DFT results

the reaction Ru(EtCp)(dmpd)* → Ru(CH3C(CH2)CC(CH2)CH3)(EtCp)* + H* on Ru(10-11), dmpd: 2,4-dimethylpentadienyl
functional: RPBE//rev-vdW-DF2
remark: the reactant is unbound in this method, so this means little
activation barrier from the adsorbed reactant: 0.74 eV